DFT results

orthorhombic DyMnSi [Pnma]
functional: DFT (r2SCAN)
energy of formation: -0.67 eV/atom

Ni4Pt [I4/m]
functional: DFT (r2SCAN)
unscreened plasma energy of free electrons: 6.21 eV
least unscreened plasma energy over polarisations: 6.08 eV
plasmonic quality −ε1/ε2 at 633 nm: 0.65
sunlight absorbed by an opaque piece: 27 %
daylight through a 10 nm film: 18 %
width of hyperbolic range: 0.00 eV

tetragonal La2Pt4Ge3P [P-4m2]
functional: DFT (r2SCAN)
reflectance (450 nm): 42 %
reflectance (550 nm): 45 %
reflectance (633 nm): 48 %
reflectance (650 nm): 48 %

hexagonal Y3FeAl3Ge2 [P-62m]
functional: DFT (r2SCAN)
Neel temperature: 192 K
mean field temperature: 901 K
Curie Weiss temperature: -1060 K
magnon bandwidth: 215 meV
fastest magnon speed: 130 km/s
slowest magnon speed: 28 km/s